According to HSE06 at r²SCAN's lattice, the C_O-N_O complex in α-quartz SiO2 (charge +1, C1 symmetry, local vibrational mode: the 2nd highest of 2, in a phonon gap) (remark: its lab check passed, but had no case like this; may lie within the host's longitudinal optical band) has a wave number within the harmonic approximation of 917 cm^-1. At the PBEsol level, the band of the C-H stretch of CH bonded to three Si (one mode per cell) at the reacting site after the step SiH4(g) → SiH3* + H* (at an atom of a step's edge and the lower terrace's nearest (bare Si and bare C); with very narrow terraces) on otherwise H-covered 4H-SiC(000-1) with bilayer steps (2.6 nm² supercell) (remark: the product may have lower forms) shows a wave number (harmonic) of 2929 cm^-1. At the rev-vdW-DF2 level, the band of the bend of CH bonded to two C and Ru (mixed with the C-C stretch of CH bonded to two C and Ru; skeletal bend at CH bonded to two C and Ru; the highest in wavenumber of 6 such; 2 modes per cell) at the reacting site after the step Si-H* + RuCp2 → Si-Ru(C5H5)* + CpH on Si(100)-(2×1), with one H on each dimer atom (1.2 nm² cell) (remark: the product may have lower forms) shows an intensity-weighted ⟨ν̃_harm⟩ of 1392 cm^-1. According to r²SCAN+rVV10, the band of the rock of CH3 bonded to Si (mixed with the bend of OH bonded to two Hf; antisymmetric Si-C stretch of CH3 bonded to Si; the 2nd highest in wavenumber of 3 such; 2 modes per cell) at the reacting site after the step O-H* + SiMe3Cl → O-SiMe3* + HCl on hydroxylated m-HfO2(-111) with 2.3 terminal and 2.3 bridging OH groups per nm² (1.3 nm² supercell) (remark: such values missed their lab check in r2SCAN+rVV10; the product may have lower forms) has an intensity-weighted ⟨ν̃_harm⟩ of 764 cm^-1.